DFT results

MoCl5 adsorbed on a full inhibitor layer of pivalic acid (bound by tBuCOOH + NH2* → C5H9O2* + NH3; 3.4 per nm²) on non-crystalline Si₃N₄ with 4.3 surface NH₂ and 4.3 surface NH per square nanometer (1.16 nm² cell, gas at 10 Pa) was studied in transition-state theory on HSE06-D3(BJ)//r2SCAN+rVV10 (remark: not checked against measurements; its electronic state is in doubt; one patch of a glass that a learned potential made; the slab has a lower form; with estimated vibrations), where its log10 of the equilibrium fractional coverage by the intact molecule, ignoring reactions (400 °C) equals -10.0.
Within RPBE on rescaled r2SCAN geometries, an Oᵢ center in Pd (palladium) (Fm3̄m) (most stable site, O next to 4 Pd, O taken from H2O with release of H2) (remark: the same calculation in r2SCAN missed its lab check on heats of solution; run without spin, though r2SCAN would give the crystal moments) is found to have a solution energy (without zero-point energy) of 3.31 eV and a solution energy (with zero-point energy from r2SCAN) of 3.11 eV.
the [001] symmetric tilt GB Σ13(320) of bcc-W was studied in RPBE (remark: not checked against measurements), where its work of separation equals 4.53 J/m².
the dissociation of adsorbed CH₃N(CH₂)CH₃ into adsorbed CH₃N(CH₂)CH₂ and H on the Al/Sc-terminated Al₃Sc(111) surface was studied in optB88-vdW//rev-vdW-DF2 (remark: not checked against measurements), where its reaction energy (each species adsorbed separately) equals -0.11 eV.
Within r2SCAN+rVV10//rev-vdW-DF2, CH₂ on Ru(101̄1) (remark: the same calculation in rev-vdW-DF2 missed its lab check) is found to have a formation energy (against CH4(g) and H2(g)) of 0.15 eV.
Ru ad-cluster of 5 atoms on Ag(111) (lowest form found, unreacted with the surface) was studied in PBEsol (remark: the same calculation in r2SCAN+rVV10 missed its lab check; its magnetic state differs between methods), where its binding energy per atom against isolated adatoms (positive if bound) equals 2.26 eV, its energy to detach one atom as an isolated adatom equals 2.73 eV, its energy per atom relative to the bulk metal equals 2.47 eV, its binding energy per atom against free atoms (positive if bound) equals 5.30 eV and its energy to split into adsorbed clusters of 3 and 2 atoms equals 3.57 eV.
surface decomposition of SiClI* to SiCl* + I* on the Si termination of TiSi₂(111) in the C54 phase was studied in r2SCAN+rVV10//rev-vdW-DF2 (remark: not checked against measurements), where its reaction energy (each species adsorbed separately) equals -0.09 eV.
A Clᵢ center in CdI2-type hafnium disulfide was studied in r2SCAN+rVV10 (remark: the guest may have taken a host atom's site), where its Bader charge of the Cl atom (defect charge +1) equals -0.68 e.
Within HSE06 on r2SCAN geometries, an O atom (bonded to 1 In, 1 Ga and 1 Zn; to 2 In, 1 Ga and 1 Zn without the defect; 3.43 Å from the defect) at interstitial H (charge -1; as a hydroxyl; nearest metals Zn at 2.3 Å, In at 2.4 Å, In at 2.7 Å, In at 2.8 Å and In at 3.0 Å) in amorphous mixed oxide of indium, gallium and zinc in the atomic proportions 3:1:2 (remark: such values missed their lab check; a learned potential made the glass; metals trap two of the electrons, and in HSE06 such forms are almost never as stable as charge +1; includes a lasting rearrangement of the glass) is found to have a quadrupole coupling C_Q of ¹⁷O of 3.54 MHz.
Within B2GP-PLYP-D3(BJ)//ωB97X-D3(BJ), the electron-induced heterolytic cleavage SiH₂Cl₂ → SiH₂Cl⁺ + Cl⁻ in the gas phase (remark: not checked against measurements) is found to have a thermochemical threshold energy at 0 K of 8.96 eV.
near-interface regular oxygen atom, a-HfO₂ on a-InGaZn₄O₇ (4.0 Å into the amorphous InGaZn4O7 from interface 1, total charge +1, reaction: O-H → H on another O, sought towards the channel's middle) was studied in HSE06 (remark: one path at one site in one model; may include a change elsewhere in the stack; not checked against measurements), where its forward barrier equals 0.86 eV, its reverse barrier equals 1.21 eV and its reaction energy (final less initial state) equals -0.35 eV.
Within PBEsol, polar orthorhombic (Pca21) HfO2 with Al on 6.25% of the cation sites, Si on 3.12% of the cation sites and compensating vacancies on 1.56% of the O sites (stress-free, one quasi-random Hf29Al2SiO63 cell) (remark: not checked against measurements) is found to have a lattice constant a of 5.225 Å, a lattice constant b of 4.974 Å and a lattice constant c of 5.020 Å.
H₂S on clean Al(111) (coverage 0.91 per nm², intact) was studied in r2SCAN+rVV10, where its work function change on adsorption equals -0.45 eV.
the product complex of the gas-phase protolysis Ru(EtCp)2 + CH3OH → Ru(CH3O)(EtCp) + EtCpH (singlet; EtCpH: 1-ethylcyclopentadiene) was studied in r2SCAN-D4//ωB97X-D3(BJ) (remark: not checked against measurements), where its enthalpy at 298 K relative to the separated reactants equals 94.6 kJ/mol.
Within r2SCAN, Ti on Al's site in Al2Ti (Cmmm) (site of multiplicity 2 and symmetry mmm, lowest such form found, with the a axis shorter than b) is found to have a relaxation volume (96-site supercell) of 3.6 Å³, a Bader charge of the antisite Ti atom of 0.77 e and a magnetic moment of the antisite Ti atom of 0.88 μB.
AlCl₃ adsorbate on OCH₃-modified α-cristobalite SiO₂(101) (OCH₃: 4.9 nm⁻²) (coverage 0.61 per nm², intact) was studied in rev-vdW-DF2//r2SCAN+rVV10 (remark: not checked against measurements; counts from the monomer, though the vapour can be largely dimers; at best metastable, as a reacted form is lower in r2SCAN+rVV10), where its adsorption energy (negative if bound) equals -1.38 eV.